[r²SCAN] Sc2Cu (Cmcm): width of hyperbolic range = 0.00 eV, mean interband ε2 from 800 to 2500 nm = 32
[r²SCAN] RhPtZn (Cm): width of hyperbolic range = 0.00 eV, mean interband ε2 from 800 to 2500 nm = 57
[r²SCAN] Ir5CuGa6 (P2/m): width of hyperbolic range = 0.00 eV, mean interband ε2 from 800 to 2500 nm = 32
[r²SCAN] Pd2Pt7GaSb2 (Cmmm): width of hyperbolic range = 0.00 eV, mean interband ε2 from 800 to 2500 nm = 41
[r²SCAN] La2Mg6Sn3 (P-62m): width of hyperbolic range = 0.00 eV, mean interband ε2 from 800 to 2500 nm = 25
[r²SCAN] Mg7Au2 (P-3m1): width of hyperbolic range = 0.00 eV, mean interband ε2 from 800 to 2500 nm = 55
[r²SCAN] monoclinic Cu6Sn5: width of hyperbolic range = 0.00 eV, mean interband ε2 from 800 to 2500 nm = 59
[r²SCAN] Ta5Mo (C2/m): width of hyperbolic range = 0.00 eV, mean interband ε2 from 800 to 2500 nm = 30
[r²SCAN] LaSc3Ni8 (P3m1): width of hyperbolic range = 0.00 eV, mean interband ε2 from 800 to 2500 nm = 52
[r²SCAN] Mg2NbRh2 (Cmmm): width of hyperbolic range = 0.00 eV, mean interband ε2 from 800 to 2500 nm = 34
[r²SCAN] VW2Mo2 (C2/m): width of hyperbolic range = 0.00 eV, mean interband ε2 from 800 to 2500 nm = 37
[r²SCAN] CeNi2P2 (I4/mmm): width of hyperbolic range = 0.00 eV, mean interband ε2 from 800 to 2500 nm = 41
[r²SCAN] YNi3Ga4 (P4/mmm): width of hyperbolic range = 0.00 eV, mean interband ε2 from 800 to 2500 nm = 36
[r²SCAN] BaMgPdZn2 (Imm2): width of hyperbolic range = 0.00 eV, mean interband ε2 from 800 to 2500 nm = 48
[r²SCAN] Mg8Ir2Sn (Immm): width of hyperbolic range = 0.00 eV, mean interband ε2 from 800 to 2500 nm = 46
[r²SCAN] VNi9Si2 (P4/mmm): width of hyperbolic range = 0.00 eV, mean interband ε2 from 800 to 2500 nm = 58